Calculated properties

| Compound | Case | Functional | Remark | Result |
|---|---|---|---|---|
| Al-terminated L12 Al3Sc(211) with a flat, clean surface | primitive surface unit cell | LAK + Boltzmann transport | the same calculation in r2SCAN missed its lab check on pure metals | diffuseness 1 - p of electron scattering (share of drift momentum lost, 0 if specular) 0.646; added resistivity times thickness per surface of a thick film (averaged over current directions) 15.44 μΩ cm nm; added resistivity times thickness per surface of a thick film (current along [01-1]) 12.06 μΩ cm nm; added resistivity times thickness per surface of a thick film (current along [1-1-1]) 18.84 μΩ cm nm; diffuseness 1 - p of electron scattering (share of drift momentum lost, 0 if specular) (before relaxation) 0.671; added resistivity times thickness per surface of a thick film (if it were fully diffuse) 23.91 μΩ cm nm |
| CoSi2(111) (CaF2 structure type, Si termination) + 1 adsorbed Ru atom per surface unit of the calculation | as-cut spacing of 0.77 Å from the top layer to the (Co) layer below, A = 147 Å² per surface cell | r2SCAN + Boltzmann transport | this method missed its lab check on pure metals | diffuseness 1 - p of electron scattering (share of drift momentum lost, 0 if specular) 0.705; added resistivity times thickness per surface of a thick film 13.30 μΩ cm nm; diffuse-scattering cross-section per defect 57.4 Å²; rise in resistivity times thickness over the clean surface's, scaled to one defect per nm² 10.84 μΩ cm nm |
| Mo(100) (bcc, clean flat surface) | primitive surface unit cell | r2SCAN + Boltzmann transport | this method missed its lab check; the bare face reconstructs in a wider cell | diffuseness 1 - p of electron scattering (share of drift momentum lost, 0 if specular) 0.754; added resistivity times thickness per surface of a thick film 9.64 μΩ cm nm; diffuseness 1 - p of electron scattering (share of drift momentum lost, 0 if specular) (before relaxation) 0.670; added resistivity times thickness per surface of a thick film (if it were fully diffuse) 12.79 μΩ cm nm |
| fcc Ir(111) after random deposition of 7.8 C atoms per nm² and a subsequent anneal | average of 2 samples, 102 Å² surface supercell | LAK + Boltzmann transport | the same calculation in r2SCAN missed its lab check | diffuseness 1 - p of electron scattering (share of drift momentum lost, 0 if specular) 0.817; added resistivity times thickness per surface of a thick film 4.84 μΩ cm nm |
| bcc W(100) with 8.1 × 10¹⁴ atoms/cm² of randomly deposited O after a post-deposition anneal | average of 2 samples, 161 Å² surface supercell | PBEsol + Boltzmann transport | the same calculation in r2SCAN missed its lab check; the bare face reconstructs in this cell | diffuseness 1 - p of electron scattering (share of drift momentum lost, 0 if specular) 0.766; added resistivity times thickness per surface of a thick film 13.26 μΩ cm nm |
| hcp Ru(0001) under a graphene monolayer | lateral cell area of 101 Å² | PBEsol + Boltzmann transport | the same calculation in r2SCAN missed its lab check | diffuseness 1 - p of electron scattering (share of drift momentum lost, 0 if specular) 0.335; added resistivity times thickness per surface of a thick film 2.41 μΩ cm nm |
| CsCl-type NiAl(110) roughened by a compact island of about half a monolayer of its own atoms | 93 Å² surface cell | PBEsol + Boltzmann transport | the same calculation in r2SCAN missed its lab check on pure metals | diffuseness 1 - p of electron scattering (share of drift momentum lost, 0 if specular) 0.754; added resistivity times thickness per surface of a thick film (averaged over current directions) 10.37 μΩ cm nm; added resistivity times thickness per surface of a thick film (current along [001]) 8.30 μΩ cm nm; added resistivity times thickness per surface of a thick film (current along [1-10]) 12.45 μΩ cm nm |
| CsCl-type IrAl(110) under a thin melt-quenched Ru layer | layer of 32 atoms per nm², mean of 2 samples, 101 Å² surface cell | PBEsol + Boltzmann transport | the same calculation in r2SCAN missed its lab check on pure metals; a learned potential made the layer; so thin a layer can crystallize, which makes the result depend on the cell; a wider cell would probably scatter more | diffuseness 1 - p of electron scattering (share of drift momentum lost, 0 if specular) 0.303; added resistivity times thickness per surface of a thick film (averaged over current directions) 12.37 μΩ cm nm; added resistivity times thickness per surface of a thick film (current along [001]) 4.46 μΩ cm nm; added resistivity times thickness per surface of a thick film (current along [1-10]) 20.04 μΩ cm nm |
| CsCl-type IrAl(110) roughened by a compact island of about half a monolayer of its own atoms | lateral cell area of 101 Å² | PBEsol + Boltzmann transport | the same calculation in r2SCAN missed its lab check on pure metals; a wider cell would probably scatter more | diffuseness 1 - p of electron scattering (share of drift momentum lost, 0 if specular) 0.490; added resistivity times thickness per surface of a thick film (averaged over current directions) 20.01 μΩ cm nm; added resistivity times thickness per surface of a thick film (current along [001]) 19.37 μΩ cm nm; added resistivity times thickness per surface of a thick film (current along [1-10]) 20.58 μΩ cm nm |
| hcp Ru(10-10) with one adsorbed H atom per cell | cut with its top layer 0.78 Å above the next, 92 Å² surface cell | PBEsol + Boltzmann transport | the same calculation in r2SCAN missed its lab check | diffuseness 1 - p of electron scattering (share of drift momentum lost, 0 if specular) 0.540; added resistivity times thickness per surface of a thick film (averaged over current directions) 3.66 μΩ cm nm; added resistivity times thickness per surface of a thick film (current along [1-210]) 4.31 μΩ cm nm; added resistivity times thickness per surface of a thick film (current along [0001]) 3.00 μΩ cm nm; diffuse-scattering cross-section per defect 8.8 Å²; rise in resistivity times thickness over the clean surface's, scaled to one defect per nm² 0.60 μΩ cm nm |
| fcc Cu(110) with an ordered adlayer of one O atom per primitive surface cell | primitive surface cell | r2SCAN + Boltzmann transport | this method missed its lab check; the layer's order was imposed; the layer has no moiré or disorder to scatter from | diffuseness 1 - p of electron scattering (share of drift momentum lost, 0 if specular) 0.254; added resistivity times thickness per surface of a thick film (averaged over current directions) 3.34 μΩ cm nm; added resistivity times thickness per surface of a thick film (current along [1-10]) 3.16 μΩ cm nm; added resistivity times thickness per surface of a thick film (current along [001]) 3.53 μΩ cm nm |
| C54 TiSi2(001) under a thin melt-quenched TiN layer | layer of 45 atoms per nm², mean of 2 samples, 157 Å² surface cell, with a the shortest axis and c the longest | LAK + Boltzmann transport | the same calculation in r2SCAN missed its lab check on pure metals; a learned potential made the layer; the bare face reconstructs in this cell; so thin a layer can crystallize, which makes the result depend on the cell | diffuseness 1 - p of electron scattering (share of drift momentum lost, 0 if specular) 0.738; added resistivity times thickness per surface of a thick film (averaged over current directions) 12.08 μΩ cm nm; added resistivity times thickness per surface of a thick film (current along [100]) 13.15 μΩ cm nm; added resistivity times thickness per surface of a thick film (current along [010]) 10.98 μΩ cm nm |
| CsCl-type OsAl(110) roughened by a half-monolayer strip of its own atoms between two straight steps | terrace width of about 12.7 Å, 76 Å² surface unit cell | r2SCAN + Boltzmann transport | this method missed its lab check on pure metals; the bare face reconstructs in a wider cell | diffuseness 1 - p of electron scattering (share of drift momentum lost, 0 if specular) 0.704; added resistivity times thickness per surface of a thick film (averaged over current directions) 7.70 μΩ cm nm; added resistivity times thickness per surface of a thick film (current along [001], parallel to the steps) 1.80 μΩ cm nm; added resistivity times thickness per surface of a thick film (current along [1-10], across the steps) 13.64 μΩ cm nm |
| I4/mmm Al4Ca(100) with a flat, clean surface | primitive surface cell | PBEsol + Boltzmann transport | the same calculation in r2SCAN missed its lab check on pure metals | diffuseness 1 - p of electron scattering (share of drift momentum lost, 0 if specular) 0.275; added resistivity times thickness per surface of a thick film (averaged over current directions) 14.12 μΩ cm nm; added resistivity times thickness per surface of a thick film (current along [010]) 7.92 μΩ cm nm; added resistivity times thickness per surface of a thick film (current along [001]) 20.33 μΩ cm nm; diffuseness 1 - p of electron scattering (share of drift momentum lost, 0 if specular) (before relaxation) 0.252; added resistivity times thickness per surface of a thick film (if it were fully diffuse) 51.27 μΩ cm nm |
| Si-terminated C54 TiSi2(010) with one adsorbed H atom per cell | cut with its top layer 0.72 Å above the next (Ti) layer, 163 Å² surface cell, with a the shortest axis and c the longest | r2SCAN + Boltzmann transport | this method missed its lab check on pure metals; the bare face reconstructs in this cell | diffuseness 1 - p of electron scattering (share of drift momentum lost, 0 if specular) 0.539; added resistivity times thickness per surface of a thick film (averaged over current directions) 10.43 μΩ cm nm; added resistivity times thickness per surface of a thick film (current along [100]) 7.37 μΩ cm nm; added resistivity times thickness per surface of a thick film (current along [001]) 13.58 μΩ cm nm; diffuse-scattering cross-section per defect 17.4 Å²; rise in resistivity times thickness over the clean surface's, scaled to one defect per nm² 3.37 μΩ cm nm |
| (100)-oriented CsCl-type RuAl surface ending in a layer of Al and carrying one Cl adatom per simulation cell | lateral cell area of 142 Å² | PBEsol + Boltzmann transport | the same calculation in r2SCAN missed its lab check on pure metals; a wider cell would probably scatter more | diffuseness 1 - p of electron scattering (share of drift momentum lost, 0 if specular) 0.022; added resistivity times thickness per surface of a thick film 0.19 μΩ cm nm; diffuse-scattering cross-section per defect 1.2 Å²; rise in resistivity times thickness over the clean surface's, scaled to one defect per nm² 0.11 μΩ cm nm |